Simulation summary

| formula | case | method | Al–N distance in the transition state, breaking bond [angstrom] | abs(ν_imag) at the TS, rigid slab [cm^-1] | q_Bader(ads) at the TS [e] | ZPVE correction to the forward barrier height [eV] |
|---|---|---|---|---|---|---|
| transfer of one N(CH₃)₂ group from adsorbed Al(N(CH₃)₂)2F to the Al-terminated γ-TiAl(110) surface (leaving adsorbed Al(N(CH₃)₂)F) | - | rev-vdW-DF2 | 2.90 | 124 | -1.38 | -0.03 |
| reaction Al(Me-amd)(CH3)* → Al(CH3)* + Me-amd* on Al-terminated θ-CuAl2(001) | Me-amd: N,N'-dimethylacetamidinate | rev-vdW-DF2 | 2.77 | 41 | -0.85 | 0.01 |
| the reaction Al(N(CH3)2)2Cl* → Al(N(CH3)2)Cl* + N(CH3)2* on Al-terminated RuAl(100) | - | rev-vdW-DF2 | 3.16 | 151 | -0.59 | -0.07 |
| the reaction Al(N(CH3)2)(CH3)2* → Al(CH3)2* + N(CH3)2* on Mo(110) | - | rev-vdW-DF2 | 2.37 | 177 | -0.35 | -0.01 |